Computed values

According to LAK with a full core hole on r²SCAN geometries, an O atom (of a hydroxyl; neighbours Zn at 1.97 Å (which has 4 O), Zn at 2.00 Å (4 O), Zn at 2.38 Å (4 O); H at 0.982 Å; 0.98 Å from the defect) at interstitial H (charge +1; as a hydroxyl; nearest metals Zn at 2.3 Å, Zn at 2.4 Å, Ga at 2.8 Å, Zn at 3.1 Å and Ga at 3.2 Å) in In-Ga-Zn oxide (amorphous, 1:1:2 metal atomic ratio) (remark: such values missed their lab check; a learned potential made the glass) has a shift in the O K-edge absorption threshold with respect to the same atom without the defect of 1.68 eV and a defect-induced shift of the same atom's O K-edge absorption centroid of 0.78 eV.
According to PBE0-D3(BJ)//ωB97X-D3(BJ), the gas-phase ligand exchange Ni(CH2CHCH2)Cp + SiF4 → NiCpF + SiF3CH2CHCH2 (remark: not checked against measurements; spin-contaminated) has a relative enthalpy ΔH of the singlet TS in step 2 of 2 at 298 K (separated reactants as zero) of 107.6 kJ/mol.
According to HSE06, O-site Cl in amorphous In-Ga mixed oxide ([In]:[Ga] = 1:5) (on a host O site, original nearest neighbours Ga (1.87 Å), Ga (1.89 Å) and In (2.13 Å)) (remark: a learned potential made the glass; not checked against measurements; one site in one model; includes a lasting rearrangement of the glass) has a Fermi level, counted upwards from the conduction band minimum, at which the ion takes two electrons and parts into a neutral O vacancy and a distant ion (charge +1) of 0.33 eV.
According to DD-PBE0 on HSE06 geometries, a hydrogen interstitial complexed with a substitutional strontium impurity at the hafnium site in m-HfO2 (charge 0, spin 1/2, about C1 symmetry, nucleus: Hf with 7 O at 2.03 to 2.28 Å, 3.91 Å from the atom with the most spin) (remark: this charge is never the stable one) has a Voronoi spin population of the atom of 0.007 electrons.
According to rev-vdW-DF2, the band of the antisymmetric N-H stretch of weakly hydrogen-bonded NH2 bonded to Si (5 modes per cell) at the reacting site before the step N-MoF5* + N2H4 → N-MoF4(NHNH2)* + HF (earlier: MoF6 binds at N-H and loses F as HF; one surface proton had also moved) on β-Si3N4(0001) functionalized with NH2 at 6.0/nm² and NH at 6.0/nm² (1.5 nm² per periodic cell) (remark: not checked against measurements) has an IR intensity per cell with the field normal to the surface of 13 km/mol.
At the PBE0-D3(BJ)//ωB97X-D3(BJ) level, In(CH3)2Cl + HCl → In(CH3)Cl2 + CH4 (gas-phase protonolysis) (remark: the same calculation in ωB97M-V missed its lab check on activation energies) shows an activation enthalpy at 298 K relative to the separated reactants on the singlet surface of 23.6 kJ/mol.
According to r²SCAN ΔSCF on HSE06 geometries, an O atom (bonded to 2 Al at 1.82 to 1.86 Å and 1 Ga at 2.06 Å; 2.8 Å from the defect's centre; 0.8 Å into the amorphous Al2O3 from the interface at the Ga face (0001) of Al0.25Ga0.75N) at an N vacancy with added F (charge 0; 0.6 Å into the Al0.25Ga0.75N from the interface at the Ga face (0001) of Al0.25Ga0.75N) in a stack of Al2O3-covered Al0.25Ga0.75N(0001) (remark: atoms' shifts narrowly missed their lab check; one small model of the interface; the glass has partly ordered) has a XPS binding-energy shift of O 1s from the same atom's defect-free value of -0.38 eV.
According to r2SCAN, a Zn atom (bonded to 4 O at 1.86 to 2.02 Å) in amorphous In-Ga-Zn oxide (In:Ga:Zn = 2:1:2) (defect-free, quenched sample 6) (remark: such values missed their lab check; a learned potential made the glass) has a C_Q (e²qQ/h) of ⁶⁷Zn of -23.0 MHz and a ηQ of 0.55.
At the r2SCAN level, a Zn atom (bonded to 4 O; 2.46 Å from the defect) at interstitial H (charge +1; as a hydroxyl; nearest metals Zn at 2.3 Å, Zn at 2.5 Å, Ga at 2.6 Å, Zn at 2.8 Å and Zn at 2.9 Å) in amorphous Ga-Zn-O with Ga:Zn = 1:2 (remark: such values missed their lab check; a learned potential made the glass) shows a C_Q (e²qQ/h) of ⁶⁷Zn of 26.3 MHz and a ηQ of 0.78.
According to r²SCAN+rVV10, perovskite-phase BaTiO3 with Y occupying 2 of the Ba sites and Al occupying 2 of the Ti sites in 8 formula units (single quasirandom supercell with Cm symmetry at zero stress) (remark: not checked against measurements) has a Ba effective coordination number of 11.8, a largest deviation of Ba from its ideal lattice site of 0.09 angstrom, a mean Ti–X distance (X = bonded atom) of 1.951 angstrom, a minimum first-shell bond length R_min of Ti of 1.825 angstrom, a Ti effective coordination number of 5.6 and a largest deviation of Ti from its ideal lattice site of 0.15 angstrom.
According to r2SCAN, Zr diffusion in bulk Ir (remark: this method missed its lab check) has a ΔE_sub of Zr relative to the most stable Zr state there of 0.00 eV and an energy of substitutional Zr paired with an Ir-site vacancy, relative to the lowest-energy Zr state there of 1.48 eV.
According to r²SCAN molecular dynamics, a primary knock-on phosphorus atom in cubic InP in F-43m, #216 (PKA bonded to 4 In, 144-atom supercell, T = 0 K, recoil about 3° off [-1-1-1] and 3° from the direction to a bonded neighbor, impact parameter 0.1 Å with the In atom 2.5 Å ahead, single trajectory at a PKA energy of 17.2 eV) (remark: may be off, as a trajectory didn't conserve energy well) has a primary knock-on atom (PKA) kinetic energy Ek at a simulation time of 435.34 fs of 0.06 eV, a primary knock-on atom (PKA) kinetic energy Ek at a simulation time of 650.77 fs of 0.96 eV and a primary knock-on atom (PKA) kinetic energy Ek at a simulation time of 976.09 fs of 0.22 eV.
At the PBEsol level, the band of the Si-H stretch of SiH bonded to Ge and two Si (one mode per cell) at the reacting site after the step SiH2Cl2(g) → SiH2Cl* + Cl* (at two bonded surface atoms (bare Si and bare Ge)) on otherwise H-terminated Si(110) (1.3 nm² per periodic cell) (remark: not checked against measurements; the product may have lower forms) shows an IR intensity per cell with the field normal to the surface of 3.7 km/mol.
According to optB88-vdW on rev-vdW-DF2 geometries, an ordered monolayer of the alcohol C8H18O (R-OH → RO* + H*, R = octyl, H* on a surface anion) on unpassivated (110) face of rutile-structured SnO2 (4.66 molecules/nm², 2 per cell) (remark: not checked against measurements; sensitive to the slab's thickness; protons moved, so the layer isn't quite the equation's product) has a per-molecule reaction energy ΔEr (from the uncoated surface and gaseous reactant, ΔEr < 0 favorable) of -2.21 eV.
At the PBE0-D3(BJ)/SMD//B3LYP-D4 level, In–Sb bond oxidation in In(OH)2(H2O)-SbH2 (InSb cluster model) by aqueous Br2 (+3 explicit H2O, 1 M etchant, 1-step oxidation, alternative to the lowest route found) (remark: this method missed its lab check; the metal has fewer neighbors than in many solids, so may react far more easily than its film; the metal may hold too few waters; ωB97M-V's barriers on metals are below measured ones) shows a largest free energy barrier at 25 °C measured from the reactants or any preceding minimum of 0.0 kJ/mol.
According to RPBE on r²SCAN geometries, a magnesium interstitial in tetragonal Ti2CN in I41/amd, #141 (alloy with an ordered atomic arrangement) (remark: not checked against measurements) has a dissolution energy of Mg, referenced to bulk Mg of 8.54 eV.
At the r²SCAN ΔSCF level, a hydrogen interstitial complexed with a substitutional cadmium impurity at the gallium site in wurtzite GaN in P63mc, #186 (charge 0, atom: N with 3 Ga at 1.90 to 1.91 Å and 1 Cd at 2.16 Å, 2.2 Å from the defect) (remark: such values missed their lab check) shows a ΔBE(N 1s) vs. defect-free bulk of -0.54 eV, an initial-state contribution to the N 1s core-level shift relative to the perfect crystal of -0.49 eV and a core-hole screening component of the nitrogen 1s XPS chemical shift vs. the defect-free crystal of -0.05 eV.
At the harmonic transition-state theory on rev-vdW-DF2 level, the reaction MoH2Cp2* → MoH2(Cp)* + (Cp)* on Si-terminated tetragonal MoSi2(112) precovered with 7.3 H per nm² (slab cell with a surface area of 1.65 nm²) (remark: this method missed its lab check on clean surfaces' barriers; the surface itself rearranges; the layer rearranges into a higher form than its reference, and a lower one may exist; DFT didn't follow the whole path; may be too fast, as any rise to the separated fragments isn't counted) shows a log10 of the rate constant of the forward reaction in s⁻¹ at 200 °C of -11.1, a log10 of the rate constant of the forward reaction in s⁻¹ at 300 °C of -7.0, a log10 of the rate constant of the forward reaction in s⁻¹ at 400 °C of -4.1 and a decadic logarithm of the reactive sticking coefficient at 300 °C in the absence of blocking by the layer of -12.5.
According to rev-vdW-DF2, substitutional Ta at a lattice site 4.0 Å below the ferromagnetic Ni(111) surface has a height of Ta relative to the top atomic plane of the clean surface of -3.95 angstrom, a Ta off-centering distance of 0.06 angstrom, a d_min(Ta–Ni) of 2.49 angstrom, a Bader charge on Ta of 1.22 e, a net change in the slab magnetic moment of -4.6 μ_B and a Δr_max (host atoms) of 0.12 angstrom.
According to transition-state theory on rev-vdW-DF2//r²SCAN+rVV10, the reaction Pt(MeCp)Me3 → Pt(MeCp)Me2* + Me* (dissociative adsorption) on adsorbate-free Rh(111) (in-plane supercell area 0.99 nm²) (remark: r2SCAN+rVV10 missed its lab check on barriers; a barrierless path may exist; a lower path may exist; its electronic state is in doubt; r2SCAN+rVV10's magnetism here may be an artefact) has a log10 k_ads→TS (k in s⁻¹) at 100 °C of 6.0, a log10 k_ads→TS (k in s⁻¹) at 200 °C of 7.5, a log10 k_ads→TS (k in s⁻¹) at 300 °C of 8.4 and a log10 k_ads→TS (k in s⁻¹) at 400 °C of 9.0.
According to optB88-vdW//rev-vdW-DF2, adsorbed AlH2I on θ-CuAl2(101) with mixed Al/Cu termination (remark: the same calculation in rev-vdW-DF2 missed its lab check) has an adsorption energy E_ads (negative = bound) of -1.59 eV and a formation energy with Al(s), HI(g) and H2(g) as reference states of -1.83 eV.
At the r²SCAN+rVV10 level, monolayer α-In2Se3-type Ga2Se2Te whose planes run Se, Ga, Se, Ga, Te from the bottom (the polar form is the one with its fourfold metal below, in a form with both metals fourfold, on its own relaxed lattice) (remark: not checked against measurements; the gap closes away from the polar form, so it's sensitive to the k-mesh) shows a total energy referenced to the polar state of -38.17 meV per 5-atom cell.
According to r2SCAN, a hydrogen interstitial complexed with a substitutional calcium impurity at the aluminum site in w-AlN (charge 0, Cs symmetry, local vibrational mode: the 3rd highest of 3, a bend or wag of H across its bond to N) has a kinetic energy distribution (KED) fraction for the H atom in the defect of 0.85, a fraction of the mode's kinetic energy on one N atom 1.02 Å from the defect H atom of 0.04 and an angle between the c axis and the displacement of the defect H atom of 89 degrees.
According to RPBE//rev-vdW-DF2, the reaction C2* → 2 C* on Al/Co-terminated CoAl(110) precovered with 3.3 I per nm² (slab cell with a surface area of 0.91 nm²) (remark: the barrier may be too high, as the path starts above the reactants' lowest state; the saddle has no imaginary mode on a rigid slab; the surface itself rearranges) has an Ea from the adsorbed reactant of 2.25 eV, an activation energy of the reverse reaction from the separately adsorbed products of 2.18 eV and a transition-state destabilisation relative to the clean surface, both energies referenced to the gas (positive = less stable) of 0.62 eV.
According to r²SCAN+rVV10, the etch step *SbH + HBr(g) → Br (on 1 Ga) + *SbH-H (HBr splitting its H-Br bond; once the site has reacted with 1 HBr) on clean GaSb(110) surface (A_cell = 1.58 nm²) (remark: its k-points omit Γ, so the gap may be too wide) has a highest occupied level of the slab relative to the vacuum level before reaction of -5.32 eV and a vacuum-aligned LUMO level of the starting slab of -4.00 eV.
At the PBEsol on r²SCAN geometries level, solute Os atoms in trigonal Ta2C in P-3m1, #164 (chemical potentials bounded by the elemental phases or spontaneous vacancy formation, competing compounds not considered) (remark: not checked against measurements; a lower, disordered structure isn't counted; this route is in doubt) shows a Q_int (equilibrium, Ta-rich, from the most stable site) of 7.94 eV and a Q_int (equilibrium, C-rich, from the most stable site) of 8.94 eV.
At the r2SCAN level, an O atom (neighbours Ga at 1.86 Å (which has 3 O), Zn at 1.96 Å (4 O), Zn at 2.02 Å (5 O), Zn at 2.03 Å (5 O); 2.9 Å from the defect) at an O vacancy (charge 0; the missing O was bonded to 1 In, 1 Ga and 2 Zn; nearest metals Ga at 1.4 Å, Zn at 1.6 Å, Zn at 1.7 Å, In at 2.7 Å and Zn at 3.3 Å) in In-Ga-Zn oxide (amorphous, 5:1:6 metal atomic ratio) (remark: such values missed their lab check; a learned potential made the glass) shows a ¹⁷O quadrupole coupling constant (C_Q) of -2.95 MHz and a ηQ of 0.76.
According to r2SCAN, tetragonal RuO2 in P42/mnm, #136 (rutile-type, [001] shear of (110) planes, otherwise stress-free) (remark: run without spin, though a magnetic state lies lower at the highest stress; past the peak, where the crystal may have given way; past the first instability in r2SCAN) has a length of the most stretched Ru–O bond at 29.3% shear strain of 2.096 angstrom.
According to HSE06 ΔSCF on r²SCAN+rVV10 geometries, an N atom (bonded to 2 C and Si) of intact adsorbed SiH2(NEt2)2 on OH-terminated amorphous Al2O3 (7.2 OH nm⁻²) (at a coverage of 0.45/nm²) (remark: not checked against measurements; one small patch, and a learned potential made the glass; the surface is metastable, as it has a lower form) has a N 1s CLS vs. N bonded to 2 C and Si in gaseous SiH2[N(C2H5)2]2 of 0.21 eV.
According to ωB97M-V/SMD//B3LYP-D4, the aqueous oxidation of the Si-H bond of Si(GeH3)3-H (a SiGe cluster model) by H2O2 with HF (one-step oxidation mechanism, with 3 additional explicit waters, etchant as a preformed complex at 1 M) (remark: this method missed its lab check) has a ΔGRC relative to isolated reactants (T = 25 °C) of 21.1 kJ/mol, a free energy barrier from the separated reactants at 25 °C for forming Si–O and H–O bonds and breaking Si–H and O–O bonds with transfer of 4 H of 145.1 kJ/mol and a Gibbs free energy of the product complex relative to the separated reactants at 25 °C of -385.5 kJ/mol.
At the RPBE-D3//r²SCAN+rVV10 level, MeOH adsorbed on Ge(110), with one H on each top Ge atom (intact molecule, surface coverage 0.74 nm^-2) (remark: not checked against measurements) shows an adsorption energy (negative if bound) of -0.21 eV.
According to RPBE on rescaled r²SCAN geometries, a freestanding 3.02 nm thick membrane with (0001) surface orientation, made of hexagonal MoP in P-6m2, #187 (19 atomic layers, Mo-terminated on both sides, ordered N adlayer of 5.5 atoms/nm² on the top surface) has a N(EF) per atom of the conductor of 0.521 states/(eV atom).